Q: What does HSE06 ΔSCF on r2SCAN geometries give for an O atom (neighbours Ga at 1.85 Å (which has 5 O), Ga at 1.90 Å (5 O), Ga at 1.91 Å (5 O)) in amorphous InGaZnO4 of low density (4.75 g/cm³) (defect-free, quenched sample 5) (remark: not checked against measurements; a learned potential made the glass)?
A: The O 1s chemical shift in binding energy, referenced to the average of all O sites in the defect-free film is -0.19 eV.